DFT results

Within r2SCAN meta-GGA, Au₂SrGe₂(110) surface (space group P4/nmm, no. 129) (4.4 Å film) is found to have a surface energy of 0.74 J/m2.

Within HISS, In₂Ag₂GeO₆(110) surface (space group C2/m, no. 12) (9.4 Å film) is found to have an ionization potential of 6.02 eV.

Bi substituting for Mn in rubidium tetrafluoromanganate(II) (space group C2/m, no. 12) (1 in 4) was studied in r2SCAN meta-GGA (remark: doubtful), where its substitution energy equals 4.26 eV.

CuY₂Se(100) surface (space group Cmcm, no. 63) (15.4 Å film) was studied in GGA-PBEsol, where its surface energy equals 1.30 J/m2.